crystal; case; functional; remark; coating-induced work function change [eV]
unmodified gold (111); ordered monolayer of the phosphonic acid C11H23O3P (R-PO(OH)2 → RPO3H* + ½ H2, R = undec-10-enyl), molecules packed at 3.43 per nm², 1 to a cell; optB88-vdW on rev-vdW-DF2 geometries; "this kind of calculation missed its lab check; such changes were mostly too negative; noisy by about 0.05 eV; without the herringbone reconstruction"; -0.62